Simulation summary

At the DFT-r2SCAN level, orthorhombic Ba3CaO4 (#38) shows a computed E_g (nonpolar reference) of 2.45 eV.

According to DFT-r2SCAN, AuScS2 (R3m) has a computed E_g (nonpolar reference) of 1.41 eV.

According to DFT-r2SCAN, tetragonal PZT 75/25 (Pb4Zr3TiO12) (#107) has a computed E_g (nonpolar reference) of 2.81 eV.

At the DFT-r2SCAN level, orthorhombic CaMg2N4W (#31) shows a computed E_g (nonpolar reference) of 1.57 eV.

According to r2SCAN+rVV10, monoclinic SSe2 (#5) has a computed E_g (nonpolar reference) of 0.31 eV.